[TASK on r²SCAN+rVV10 geometries] metal-ferroelectric-metal stack of (111)-oriented Pca2_1 Hf0.5Zr0.5O2 and Pt(111) electrodes at zero bias, 10 cation layers thick, ordered alloy, fcc Pt strained to match the film, abrupt interfaces, single domain, polarization relative to cubic fluorite (remark: the same calculation in r2SCAN+rVV10 missed its lab check; an electrode reconstructed; includes any change in the interface's bonding): electron barrier change ΔΦn upon polarization switching (away from the electrode minus toward it) = 0.05 eV
[LDA on r²SCAN+rVV10 geometries] a shorted capacitor of wurtzite Zn0.67Mg0.33O (0001) between Al-ended RuAl(001) electrodes, 8 cation planes thick, ordered alloy with zigzag chains of the rarer cation, CsCl-type RuAl strained to fit the film, abrupt single-domain model (remark: the same calculation in r2SCAN+rVV10 missed its lab check; the electrode is strained by up to 5.9%; sensitive to the k-mesh; carriers spilled into the film in r2SCAN+rVV10, so barriers and fields reflect a pinned band edge, not the interface; includes any change in the interface's bonding): electron barrier change ΔΦn upon polarization switching (away from the electrode minus toward it) = 0.29 eV
[TASK on r²SCAN+rVV10 geometries] tetragonal PbZr0.5Ti0.5O3(001) thin film (space group P4mm) with palladium (001) top and bottom electrodes shorted together, film thickness 17 cation planes ending in (Zr,Ti)O2, alloy treated as ordered, fcc Pd matched to the film, single-domain model with abrupt interfaces (remark: the same calculation in r2SCAN+rVV10 missed its lab check; sensitive to spin; includes any change in the interface's bonding): electron barrier change ΔΦn upon polarization switching (away from the electrode minus toward it) = 1.38 eV
[TASK on r²SCAN+rVV10 geometries] metal-ferroelectric-metal stack of (001)-oriented Pca2_1 Hf0.5Zr0.5O2 and Nb(001) electrodes at zero bias, monodomain ferroelectric 8 cation layers thick, bcc Nb strained to be commensurate with it, ordered cation sublattice, sharp interfaces, zero of polarization at cubic fluorite (remark: the same calculation in r2SCAN+rVV10 missed its lab check; includes any change in the interface's bonding): electron barrier change ΔΦn upon polarization switching (away from the electrode minus toward it) = 0.35 eV
[PBEsol with a finer k-mesh on r²SCAN+rVV10 geometries] a shorted capacitor of wurtzite Al0.86Sc0.14N (0001) between Ta(111) electrodes, 8 cation planes thick, ordered alloy with zigzag chains of the rarer cation, bcc Ta strained to fit the film, abrupt single-domain model (remark: the same calculation in r2SCAN+rVV10 missed its lab check; an electrode reconstructed; includes any change in the interface's bonding): electron barrier change ΔΦn upon polarization switching (away from the electrode minus toward it) = 0.09 eV
[PBEsol with a finer k-mesh on r²SCAN+rVV10 geometries] shorted metal-ferroelectric-metal structure of Pca2_1 Hf0.5Zr0.5O2(001) with W(110) as top and bottom electrodes, single-domain ordered alloy film of 8 cation planes at a biaxial strain of -1%, atomically sharp contacts to bcc tungsten strained to match it, polarization with respect to the cubic fluorite phase (remark: the same calculation in r2SCAN+rVV10 missed its lab check; includes any change in the interface's bonding): electron barrier change ΔΦn upon polarization switching (away from the electrode minus toward it) = -0.37 eV
[r²SCAN+rVV10] a shorted capacitor of polar (Pca21) Hf0.5Zr0.5O2 (111) between Ru(0001) electrodes, 6 cation planes thick, ordered alloy, hcp Ru strained to fit the film, abrupt single-domain model, polarization counted from cubic fluorite, with Ta in place of the metal of the electrode's first plane at its top interface, at the top electrode (remark: this method missed its lab check; an electrode reconstructed; includes any change in the interface's bonding): electron barrier change ΔΦn upon polarization switching (away from the electrode minus toward it) = 0.06 eV, eff. screening length = 0.008 Å
[TASK on r²SCAN+rVV10 geometries] shorted metal-ferroelectric-metal structure of Pca2_1 ZrO2(001) with Ta(110) as top and bottom electrodes, 8 cation layers thick, bcc Ta strained to match the film, single domain with abrupt interfaces, polarization relative to cubic fluorite (remark: the same calculation in r2SCAN+rVV10 missed its lab check; includes any change in the interface's bonding): electron barrier change ΔΦn upon polarization switching (away from the electrode minus toward it) = -0.53 eV
[PBEsol with a finer k-mesh on r²SCAN+rVV10 geometries] shorted metal-ferroelectric-metal structure of Pca2_1 Hf0.5Zr0.5O2(001) with Mo(110) as top and bottom electrodes, 8 cation planes thick, ordered alloy, bcc Mo strained to fit the film, abrupt single-domain model, polarization counted from cubic fluorite, with 1/2 H added for each outermost cation at its top interface, at the bottom electrode (remark: the same calculation in r2SCAN+rVV10 missed its lab check; includes any change in the interface's bonding): electron barrier change ΔΦn upon polarization switching (away from the electrode minus toward it) = 0.12 eV
[r²SCAN+rVV10] tetragonal PbTiO3(001) thin film (space group P4mm) with vanadium (001) top and bottom electrodes shorted together, 16 cation planes thick, ending in TiO2 below and PbO above, bcc V strained to fit the film, abrupt single-domain model, at the top electrode (remark: this method missed its lab check; the electrode is strained by up to 7.9%; carriers spilled into the film in r2SCAN+rVV10, so barriers and fields reflect a pinned band edge, not the interface; electrons in the film probably pin an interface's barrier; sensitive to the k-mesh; includes any change in the interface's bonding): electron barrier change ΔΦn upon polarization switching (away from the electrode minus toward it) = -0.06 eV
[PBEsol on r²SCAN+rVV10 geometries] shorted metal-ferroelectric-metal structure of Pca2_1 ZrO2(111) with Ru(0001) as top and bottom electrodes, 6 cation planes thick, hcp Ru strained to fit the film, abrupt single-domain model, polarization counted from cubic fluorite, with 1/2 O removed and 1/2 F added for each outermost cation at its top interface, at the top electrode (remark: the same calculation in r2SCAN+rVV10 missed its lab check; includes any change in the interface's bonding): electron barrier change ΔΦn upon polarization switching (away from the electrode minus toward it) = -0.29 eV
[PBEsol on r²SCAN+rVV10 geometries] a shorted capacitor of polar (Pca21) ZrO2 (001) between Mo(110) electrodes, 8 cation planes thick, bcc Mo strained to fit the film, abrupt single-domain model, polarization counted from cubic fluorite, with 1/2 O removed and 1/2 N added for each outermost cation at its top interface, at the bottom electrode (remark: the same calculation in r2SCAN+rVV10 missed its lab check; includes any change in the interface's bonding): electron barrier change ΔΦn upon polarization switching (away from the electrode minus toward it) = -0.03 eV
[PBEsol with a finer k-mesh on r²SCAN+rVV10 geometries] a shorted capacitor of polar (Pca21) Hf0.5Zr0.5O2 (001) between HfN(001) electrodes, 8 cation planes thick, ordered alloy, rock-salt HfN strained to fit the film, abrupt single-domain model, polarization counted from cubic fluorite (remark: the same calculation in r2SCAN+rVV10 missed its lab check; includes any change in the interface's bonding): electron barrier change ΔΦn upon polarization switching (away from the electrode minus toward it) = 0.91 eV
[RPBE on r²SCAN+rVV10 geometries] MFM capacitor of wurtzite-structure Al0.67Sc0.33N (0001) on Pt(111) and under Au(111), with the electrodes shorted, 8 cation planes thick, ordered alloy with zigzag chains of the rarer cation, fcc Pt and fcc Au strained to fit the film, abrupt single-domain model, at the bottom electrode (remark: the same calculation in r2SCAN+rVV10 missed its lab check; includes any change in the interface's bonding): electron barrier change ΔΦn upon polarization switching (away from the electrode minus toward it) = -0.33 eV
[PBEsol with a finer k-mesh on r²SCAN+rVV10 geometries] ferroelectric o-phase (Pca21) Hf0.5Zr0.5O2 (001) layer between two grounded N-terminated TiN (111) contacts, 8 cation planes thick, ordered alloy, rock-salt TiN strained to fit the film, abrupt single-domain model, polarization counted from cubic fluorite, with 1/2 O added for each outermost cation at its top interface, at the bottom electrode (remark: the same calculation in r2SCAN+rVV10 missed its lab check; an electrode reconstructed; includes any change in the interface's bonding): electron barrier change ΔΦn upon polarization switching (away from the electrode minus toward it) = -2.00 eV
[RPBE on r²SCAN+rVV10 geometries] shorted capacitor of polar (Pca21) Hf0.5Zr0.5O2 (001) on Ti-ended TiN(111) and under Nb-ended NbN(111), 8 cation planes thick, ordered alloy, rock-salt TiN and rock-salt NbN strained to fit the film, abrupt single-domain model, polarization counted from cubic fluorite, at the top electrode (remark: the same calculation in r2SCAN+rVV10 missed its lab check; an electrode reconstructed; a band edge may be pinned at the Fermi level; electrons in the film probably pin an interface's barrier; includes any change in the interface's bonding): electron barrier change ΔΦn upon polarization switching (away from the electrode minus toward it) = 0.59 eV
[RPBE on r²SCAN+rVV10 geometries] shorted capacitor of wurtzite Al0.67Sc0.33N (0001) on Pt(111) and under Zr-ended ZrN(111), 8 cation planes thick, ordered alloy with zigzag chains of the rarer cation, fcc Pt and rock-salt ZrN strained to fit the film, abrupt single-domain model, at the top electrode (remark: the same calculation in r2SCAN+rVV10 missed its lab check; includes any change in the interface's bonding): electron barrier change ΔΦn upon polarization switching (away from the electrode minus toward it) = 0.57 eV
[r²SCAN+rVV10] shorted metal-ferroelectric-metal structure of Pca2_1 Hf0.5Zr0.5O2(001) with Rh(111) as top and bottom electrodes, 8 cation layers thick, ordered alloy, fcc Rh strained to match the film, abrupt interfaces, single domain, polarization relative to cubic fluorite (remark: this method missed its lab check; the electrode is strained by up to 5.4%; includes any change in the interface's bonding): electron barrier change ΔΦn upon polarization switching (away from the electrode minus toward it) = -0.56 eV, eff. screening length = -0.041 Å
[PBEsol on r²SCAN+rVV10 geometries] a shorted capacitor of wurtzite AlN (0001) between Cr(001) electrodes, 8 cation planes thick, bcc Cr strained to fit the film, abrupt single-domain model (remark: the same calculation in r2SCAN+rVV10 missed its lab check; sensitive to spin; includes any change in the interface's bonding): electron barrier change ΔΦn upon polarization switching (away from the electrode minus toward it) = -0.01 eV